First-principles data

Ag1 Cs3 K2 Sb2 (R-3m), biaxially strained by -4.5% in the (0001) plane, cell otherwise fixed by r2SCAN+SOC => calculated minimum vertical band gap 1.648 eV
As1 In4 P1 Sb2 (Cm) by hybrid DFT (HSE06) => calculated minimum vertical band gap 0.315 eV
Ga2 Se2 Te1 (I41md), (100) in-plane biaxial strain of +3% by B1WC => calculated minimum vertical band gap 2.305 eV
K1 Li2 Rb1 Se2 (P4mm) by DD-r2SCANH => calculated minimum vertical band gap 4.393 eV
Al4 N1 P3 (Amm2), (001) in-plane biaxial strain of +0.75% by hybrid DFT (HSE06) => calculated minimum vertical band gap 0.333 eV
In1 Nb1 O4 (F-43m) by SCAN+rVV10 => calculated minimum vertical band gap 4.900 eV
Al5N3O3 (Pmm2) by LC-ωPBE => calculated minimum vertical band gap 10.85 eV
Ge1 Hf1 O4 (Cmmm), (001) in-plane biaxial strain of +3% by DFT (PBEsol) => calculated minimum vertical band gap 1.513 eV
Sr2Mn2OTe2F2 (I4/mmm), -1.5% uniaxial strain along [110] by DFT (r2SCAN) => calculated minimum vertical band gap 1.448 eV
InAlN2 (R3m) by hybrid DFT (HSE06) => calculated minimum vertical band gap 1.945 eV; vs measured: Al0.5In0.5N (alloy, wurtzite, P63mc): optical gap 2.56 eV (film, sputtered on sapphire, degenerate n-type 10^20-10^21 cm-3, Burstein-Moss shifted)
Ag1 F6 Rb1 (R-3m), under 1.5 GPa by hybrid DFT (HSE06) => calculated minimum vertical band gap 3.509 eV
ordered ZnSe0.6Te0.4 (R3m) by HSEsol+SOC => calculated minimum vertical band gap 1.106 eV
Cl4 Mg1 Na2 (Cmmm) by HISS+SOC => calculated minimum vertical band gap 7.395 eV
CdCN2 (R-3m), +1% biaxial strain in the (0001) plane, other dimensions held by DFT (PBEsol) => calculated minimum vertical band gap 2.330 eV
Ba1 Hf1 O8 P2 (P-3m1) by HISS => calculated minimum vertical band gap 7.339 eV
Ca4RuN4 (P-1) by hybrid DFT (HSE06) => calculated minimum vertical band gap 1.192 eV
PbSnS3 (C2/m) by WC => calculated minimum vertical band gap 0.631 eV; vs measured: PbSnS3 (orthorhombic, Pnma): band gap 1.05 eV
TlO3Cl (R3m) by hybrid DFT (HSE06) (remark: doubtful: it relaxed to a cell whose proportions differ from the given one's by over 8%) => calculated minimum vertical band gap 5.728 eV
Ag1 Ge1 Rh1 S4 (Imma) by hybrid DFT (HSE06) => calculated minimum vertical band gap 1.561 eV
TiSn3C4 (R3m) by hybrid DFT (HSE06) => calculated minimum vertical band gap 2.503 eV
O6 Ra2 Se1 Zn1 (Fm-3m) by hybrid DFT (HSE06) => calculated minimum vertical band gap 1.086 eV
Au1 K1 Si2 (P4/mmm) by evGW@r2SCAN => calculated minimum vertical band gap 1.778 eV
chalcopyrite ZnSnAs2 (I-42d), +1% biaxial strain in the (001) plane by GW (G0W0@HSE06) => calculated minimum vertical band gap 0.653 eV; vs measured: unstrained ZnSnAs2 (chalcopyrite, I-42d): band gap 0.73 eV (at Γ)
Ag2 Cd1 S3 Se1 Sn1 (Cm) by HISS => calculated minimum vertical band gap 1.683 eV, hole conductivity effective mass (directional harmonic mean) 0.432 mₑ, Hill-averaged shear modulus G_H 16.76 GPa, Young's modulus E in the Hill approximation 45.66 GPa, polycrystalline Poisson's ratio ν (Hill average) 0.362, longitudinal acoustic velocity (polycrystalline average) 3.897 km s⁻¹